First-principles data

At the r²SCAN level, the gadolinium cobalt boride GdCo3B2 in P6/mmm shows an interband contribution to ε2 at 0.5 eV of 47, an interband contribution to ε2 at 0.75 eV of 35, an interband contribution to ε2 at 1 eV of 34, an interband contribution to ε2 at 1.25 eV of 30, an interband contribution to ε2 at 1.5 eV of 28 and an interband contribution to ε2 at 2 eV of 21. According to r²SCAN, Mg2BiSe in R-3m has a dNN(Mg–Se) of 2.74 Å and a dNN(Mg–Bi) of 3.05 Å. According to r²SCAN, the lanthanum zinc aluminum sulfide La3ZnAlS7 in P6_3 has a Zn quadrupolar coupling magnitude of 47.6 MHz, a highest pure quadrupole resonance frequency of zinc of 14.3 MHz, a principal EFG component Vzz at the Al site of -0.41 ×10²¹ V/m², a quadrupole asymmetry parameter for aluminum of 0.00, an Al quadrupolar coupling magnitude of 1.44 MHz and a highest pure quadrupole resonance frequency of aluminum of 0.432 MHz. At the r2SCAN+rVV10 level, the potassium chromium neptunium selenide K2CrNpSe4 in P2/m shows an average QTAIM charge of K of 0.79 e, an average QTAIM charge of Cr of 1.27 e, an average QTAIM charge of Np of 1.80 e and an average QTAIM charge of Se of -1.16 e.